DFT results

According to DFT-r2SCAN, AlFe in Pm-3m, no. 221 ([111] tensile deformation with full transverse and shear relaxation) (remark: a lower, probably false magnetic state was set aside; run without spin, though a magnetic state lies lower at the highest stress; past the first instability in r2SCAN) has a length of the most stretched Fe–Al bond at 32.5% tensile strain of 3.259 Å.